Simulation summary

[r²SCAN] CrS2Sb (P21/m): total DOS at the Fermi energy calculated with SOC = 0.13 per eV per atom
[r²SCAN+rVV10] Cs2HgP2S6 (R-3m): total DOS at the Fermi energy calculated with SOC = 0.10 per eV per atom
[r²SCAN] Nb7Ta5 (Cmmm): total DOS at the Fermi energy calculated with SOC = 1.35 per eV per atom, spin-orbit-corrected cohesive energy E_coh = 6.84 eV atom⁻¹
[r²SCAN] RuTaTi2 (P4/mmm): total DOS at the Fermi energy calculated with SOC = 0.88 per eV per atom, spin-orbit-corrected cohesive energy E_coh = 6.13 eV atom⁻¹
[r²SCAN] Ga3Ir4Sr2Zn (P-4m2): total DOS at the Fermi energy calculated with SOC = 0.36 per eV per atom
[r²SCAN] NiSnZr (P63mc): total DOS at the Fermi energy calculated with SOC = 0.17 per eV per atom
[r²SCAN+rVV10] Ba6PSSb2 (P21/c): total DOS at the Fermi energy calculated with SOC = 0.36 per eV per atom
[r²SCAN] BiCo2Ti8 (C2/m): total DOS at the Fermi energy calculated with SOC = 0.81 per eV per atom
[r²SCAN+rVV10] AmCeSe3 (Cmcm): total DOS at the Fermi energy calculated with SOC = 1.90 per eV per atom
[r²SCAN] La6Mg5Sb (Cmmm): total DOS at the Fermi energy calculated with SOC = 0.79 per eV per atom
[r²SCAN] NiPt5Sb (P4/mmm): total DOS at the Fermi energy calculated with SOC = 0.65 per eV per atom
[r²SCAN+rVV10] NbNiSeTe (Pmna): total DOS at the Fermi energy calculated with SOC = 0.43 per eV per atom
[r²SCAN] Ag2SbY5 (I4/mcm): total DOS at the Fermi energy calculated with SOC = 0.85 per eV per atom
[r²SCAN] As2CaPt (P2/m): total DOS at the Fermi energy calculated with SOC = 0.10 per eV per atom
[r²SCAN+rVV10] IrRhSb6 (C2/m): total DOS at the Fermi energy calculated with SOC = 0.001 per eV per atom
[r²SCAN] AlPd5Ta (P4/mmm): total DOS at the Fermi energy calculated with SOC = 0.34 per eV per atom
[r²SCAN] Hf3Pd2Zr (P4mm): total DOS at the Fermi energy calculated with SOC = 0.58 per eV per atom
[r²SCAN] Mg3Pt2Si4 (C2/m): total DOS at the Fermi energy calculated with SOC = 0.28 per eV per atom, spin-orbit-corrected cohesive energy E_coh = 4.24 eV atom⁻¹
[r²SCAN] Ce3Pt5Si (Imma): total DOS at the Fermi energy calculated with SOC = 1.11 per eV per atom
[r²SCAN] Mg4RhSn2 (Cmmm): total DOS at the Fermi energy calculated with SOC = 0.28 per eV per atom
[r²SCAN] AsBaBiPd2 (P21/m): total DOS at the Fermi energy calculated with SOC = 0.49 per eV per atom
[r²SCAN] AgCu2SeTe (P21/m): total DOS at the Fermi energy calculated with SOC = 0.39 per eV per atom
[r²SCAN] AuInY (P63/mmc): total DOS at the Fermi energy calculated with SOC = 0.45 per eV per atom
[r²SCAN] Al4PtRhSr2 (Amm2): total DOS at the Fermi energy calculated with SOC = 0.44 per eV per atom